Calculated properties

Task: estimate the r²SCAN+rVV10 result for the (21-30) facet of Na6BeO4 (P63mc).
Answer: surface energy σ 0.8 J/m²

Q: What does DD-r²SCANH with spin-orbit coupling give for Lu4Zr3O12 (P-1)?
A: The minimum direct energy gap less the fundamental gap with the dielectric-dependent hybrid DD-r²SCANH is 0.11 eV.

Q: What does r²SCAN+rVV10 give for Zn2P2S6 (C2/m)?
A: The K0 is 36 GPa.

Task: estimate the r²SCAN+rVV10 result for Ra4GeSiS8 (Pmc21).
Answer: enthalpy of formation -1.8 eV per atom